Simulation summary

Within r²SCAN, Ca at the Σ3 (112)[1-10] symmetric tilt grain boundary in bcc Mo (substituting for Mo 1.4 Å from the boundary plane, one solute atom per 0.73 nm²) (remark: this method missed its lab check) is found to have an E$_{seg}$ vs. substitutional solute in bulk Mo (E$_{seg}$ < 0: segregation favored) of -0.20 eV.